First-principles data

1. Al10As2Sb5P3 (Pm): PET-OMAD-S (machine-learned potential) bulk modulus 62 GPa
2. Ga$_{2}$AlInP$_{4}$ (Pm): GGA-PBEsol formation energy referenced to the Pm phases of GaAlP$_{2}$ and GaInP$_{2}$ 9.195 meV/atom
3. KTiZrSnO6 (Cm): MACE-MPA-0 (machine-learned potential) V/N 21.0 Å3/atom
4. Sc$_{2}$Ga$_{2}$AlN$_{5}$ (R$\bar{3}$m), neutral Sc-on-Al antisite defect, 40-atom cell, from the pure elements: PET-MAD-S 1.6 (machine-learned potential) defect formation energy -1.10 eV
5. TiSiO$_{4}$ (Cmmm): rigid-ion Morse (force field) minimum optical phonon frequency ω$_{min}$ at the Γ point (imaginary modes negative) 38.72 cm^-1
6. (11$\bar{2}$0)-oriented Cd$_{5}$S$_{3}$Se$_{2}$ surface (R3m), 4.3 Å film: GGA-PBE CBM depth below vacuum 3.89 eV
7. CsCl-type CaTl (Pm-3m), neutral H interstitial, 32-atom cell: GGA-PBE density of states N(E) averaged over approximately E$_{F}$ ± 0.4 eV 0.493 states/eV per atom
8. NiCuSe2S2 (P2/m), (110) surface, 5.8 Å film: GGA-PBEsol surface energy per unit area 0.27 J m⁻²
9. SnGeO2 (P4/nmm), neutral O vacancy (next to 4 Ge), 32-atom cell, from the pure elements: SevenNet-0 (machine-learned potential) (remark: doubtful: it includes the strain energy of another functional's geometry) defect formation energy 3.35 eV
10. (001)-oriented KCl surface, 15.6 Å film: PBE0@PBE calculated direct band gap 7.051 eV [measured: bulk KCl (NaCl structure, Fm-3m): band gap = 8.5 eV (approximate value)]
11. WMo$_{3}$Se$_{4}$Te$_{4}$ (Imm2), neutral F interstitial defect, 24-atom cell, from the pure elements: r2SCAN+rVV10 (remark: doubtful: it includes the strain energy of another functional's geometry) defect formation energy 0.02 eV
12. (110)-oriented TaVRu$_{2}$ surface (P4/mmm), 6.2 Å film: DFT-LDA (remark: doubtful: it includes the strain energy of another functional's geometry) surface energy per unit area 3.09 J m⁻²
13. Ge$_{6}$Se$_{7}$S$_{5}$ (P1): GGA-PBEsol average distance between S and its 2 nearest neighbours 2.239 Å
14. Si$_{6}$C$_{5}$Ge (R3): GGA-PBEsol unit cell dimension a 5.561 Å, c 15.85 Å
15. HfTa$_{4}$C$_{5}$ (Immm), neutral interstitial C, 30-atom cell: GGA-PBE maximum change in position of a host atom 0.323 Å
16. Hg$_{2}$Zn$_{2}$Se$_{2}$TeS (R3m): SevenNet-l3i5 (machine-learned potential) G$_{Hill}$ 15.24 GPa, Hill Young's modulus E$_{H}$ 41.06 GPa, C$_{11}$ 66.34 GPa, C$_{12}$ 35.06 GPa, C$_{13}$ 29.62 GPa, C$_{33}$ 81.13 GPa
17. iron pyrite (FeS$_{2}$), neutral Fe-site vacancy, 24-atom cell: MS2 cell spin magnetic moment 1.999 μB, highest spin moment of any atom 0.277 μB
18. WNbS2Se2 (P3m1), neutral S-on-Se antisite (next to 3 Nb), 24-atom cell: PBE+D3(BJ) (remark: doubtful) density of states N(E) averaged over approximately E$_{F}$ ± 0.4 eV 0.382 states/eV per atom
19. (100)-oriented MoNi$_{3}$ surface (Pmmn), 6.4 Å film: GGA-PBE mean NN distance 2.489 Å, height difference between the highest and lowest nuclei in the film 4.183 Å, shortest interatomic distance d$_{min}$ 2.474 Å
20. (10$\bar{1}$0)-oriented Mg$_{4}$PBr$_{5}$ surface (P$\bar{6}$2m), 20.4 Å film: r2SCAN+rVV10 CBM depth below vacuum 2.99 eV
21. NbSnS2Se2 (Pmm2): PBE+D3(BJ) density of states N(E) averaged over approximately E$_{F}$ ± 0.4 eV 0.332 states/eV per atom
22. TaWN$_{2}$ (Pmm2): GGA-PBEsol density of states N(E) averaged over approximately E$_{F}$ ± 0.4 eV 0.388 states/eV per atom
23. (001)-oriented β-FeB surface (Pnma), 7.9 Å film: MACE-MPA-0 (machine-learned potential) surface energy per unit area 2.82 J m⁻²
24. SnMoS$_{2}$Se$_{2}$ (P3m1), neutral Mo-site vacancy (site 2 of 2), 36-atom cell, from the pure elements: optB88-vdW (remark: doubtful: it includes the strain energy of another functional's geometry) defect formation energy 4.51 eV